Crystal  Space group  Case  Functional  Remark  Result  lab value
Sc$_2$InN$_3$  No. 71  uniaxially strained by -3% along [010]  DFT-PBE  -  V/N 11.9 A^3/atom  -
double perovskite Ba$_2$InTaO$_6$  -  -  LAK  -  calculated minimum direct band gap 4.916 eV  -
HfO2  P42/nmc  -  GW (G0W0@LDA)  -  calculated minimum direct band gap 6.635 eV  HfO2 (phase not stated): smallest direct gap = 5.9 eV
MoTa2VO8  Cm  +1% biaxial strain in the (001) plane, other dimensions held  HSEsol  -  net spin moment 0.25 Bohr magnetons per atom  -
brucite-type CdH$_2$O$_2$  -  uniaxially strained by +3% along [11$\bar{2}$0]  r2SCAN+rVV10  -  harmonic mean of the directional hole effective masses 1.144 m0; strain energy E$_s$ 2.189 meV/atom; tension-positive uniaxial stress 2.591 GPa  -
SrCd$_3$F$_8$  No. 221  under 4 GPa pressure  PW91  -  calculated energy gap 3.57 eV  -
Sr$_2$TiRuO$_6$  No. 87  -  DFT-PBE  -  length of lattice vector a 5.570 angstrom; length of lattice vector c 7.889 angstrom; volumetric mass density 5.702 g/cm³; avg. NN distance r$_{NN}$ 2.114 angstrom; shortest O–X distance (X in the first shell) 1.961 angstrom; longest O–neighbour distance in the first coordination sphere 1.983 angstrom  -
Fe  No. 225  -  WC+SOC  doubtful  DOS near E$_F$ (about ±0.2 eV) 1.623 states/eV per atom; Fermi velocity averaged over the Fermi surface 3.715 10⁵ m/s  -